Mg3BiN (Pm-3m), Co on Mg's site by r2SCAN with HSE06 band edges -> unpaired electrons (charge +1) 4, unpaired electrons (charge 0) 3, unpaired electrons (charge -1) 2
titanium iridium bismuth arsenide (Ti2Ir2BiAs) (Pm), Si at the As position, 1a site (0.99, 0, 0.51), most favorable growth conditions for the defect by r2SCAN with HSE06 band edges -> formation energy with Fermi level at valence band top (charge 0) 0.53 eV, formation energy with Fermi level at valence band top (charge -1) 0.55 eV
Sr6YFe(BO3)6 (R-3), neutral Fe vacancy, Fe-rich by r2SCAN+U -> change of net moment -8 μB
nickel nitride (Ni8N) (Fm-3m), (111) surface, 4 Ni termination above 4 Ni by r2SCAN meta-GGA -> work function 4.83 eV
intermetallic Li3PrBi2 (P-3m1), (10-10) surface, Li (out of LiBi) termination above Bi (out of LiBi) and LiPr by r2SCAN meta-GGA -> outer atoms move out from slab middle (Li) 0.01 Å
gallium aluminum nitride (GaAl3N4) (P-43m), vacancy on the N sublattice by r2SCAN with HSE06 band edges -> unpaired electrons (charge +3) 0.00, unpaired electrons (charge +2) 1, unpaired electrons (charge +1) 0.00, unpaired electrons (charge 0) 1, unpaired electrons (charge -1) 0.00
KSrCoH6 (F-43m), Ho on Sr's site by r2SCAN with HSE06 band edges (remark: further charges may be stable) -> unpaired electrons outside 4f shells (charge +1) 0.00, unpaired electrons outside 4f shells (charge 0) 1
BN (F-43m), O at the N position by HSE06 hybrid DFT (remark: further charges may be stable) -> emission width at 300 K (hole capture at charge 0) 0.72 eV
Mo0.119Cr0.881Si2 (P6222), random alloy by r2SCAN meta-GGA -> volume 11.8 Å³ per atom
intermetallic Ce3In (Pm-3m), dilute Mg solute by r2SCAN meta-GGA (remark: it replaces In) -> heat of solution at saturation 0.35 eV, change of volume 0.1 Å³ per solute atom
MgTe2O5 (Pbcn), Mg antisite on the Te site by r2SCAN with HSE06 band edges (remark: further charges may be stable) -> zero phonon line (electron capture at charge -1) 1.90 eV, relaxation energy (electron capture at charge -1) 0.90 eV, mean phonon energy (electron capture at charge -1) 54 meV, lower bound on the Huang Rhys factor (electron capture at charge -1) 16.7, classical barrier to nonradiative capture (electron capture at charge -1) 0.28 eV, emission peak if radiative (electron capture at charge -1) 1.00 eV
Mo0.95Mn0.05Te2 (P63/mmc), random alloy by r2SCAN+rVV10 -> formation energy -0.29 eV per atom